DFT results

Crystal	Space group	System	Functional	Magnetic moment [μB/atom]
TiBr₃	-	nanosheet, biaxial strain ε_∥ = -1.5%	MS2	0.25
hexagonal MoReSe₄	P6̄m2, no. 187	-	r2SCAN+rVV10	0.17
hexagonal LuFe₆GaGe₅	P6̄m2, no. 187	-	DFT (PBE)	0.00
monoclinic V₂Mn₅SbO₁₂	C2/m, no. 12	-	PBE+U	1.20